First-principles data

BaAu2AlGa in Pmm2 (1 + 1 superlattice) was studied in DFT-PBEsol, where its RI at 193 nm equals 1.019. Within DFT-r2SCAN, AgSb in Pmma is found to have a RI at 193 nm of 0.932 and an imaginary refractive index (193 nm) of 1.888.